Computed values

HfI4 adsorbed on a full inhibitor layer of butylphosphonic acid (bound by BuPO3H2 → PC4H10O3* + ½ H2; 5.4 per nm²) on bare Cu(111) (1.48 nm² cell, gas at 10 Pa) was studied in transition-state theory on optB88-vdW//r2SCAN+rVV10 (remark: not checked against measurements; with estimated vibrations), where its log10 of the equilibrium fractional coverage by the intact molecule, ignoring reactions (250 °C) equals -10.0.

Within transition-state theory on rev-vdW-DF2//r2SCAN+rVV10, bis(ethylcyclopentadienyl)ruthenium adsorbed on a full inhibitor layer of (dimethylamino)dimethyl(octyl)silane (bound by SiMe2(nOct)(NMe2) → SiC12H28N* + ½ H2; 1.9 per nm²) on pristine Ru(0001) (10 Pa gas pressure, 1.57 nm² cell) (remark: not checked against measurements; the inhibitors move aside, over an unknown barrier; with estimated vibrations) is found to have a log10 of the equilibrium fractional coverage by the intact molecule, ignoring reactions (250 °C) of -5.9.

MoO2Cl2 adsorbed on a full inhibitor layer of butanethiol (bound by BuSH + OH* → C4H9S* + H2O; 3.8 per nm²), less one molecule per cell, on hydroxylated m-HfO2(-111) (2.3 terminal OH/nm², 2.3 bridging OH/nm²) (10 Pa gas pressure, 1.31 nm² cell) was studied in transition-state theory on r2SCAN+rVV10 (remark: not checked against measurements; with estimated vibrations), where its log10 of the equilibrium fractional coverage by the intact molecule, ignoring reactions (400 °C) equals -0.1.

Within transition-state theory on optB88-vdW//r2SCAN+rVV10, dicobalt hexacarbonyl tert-butylacetylene adsorbed on a full inhibitor layer of butanethiol (bound by BuSH → C4H9S* + ½ H2; 5.6 per nm²), less one molecule per cell, on bare TiN(100) (1.78 nm² cell, gas at 10 Pa) (remark: not checked against measurements; its electronic state is in doubt; the reference layer relaxed to a lower form; with estimated vibrations) is found to have a log10 of the equilibrium fractional coverage by the intact molecule, ignoring reactions (250 °C) of -8.2.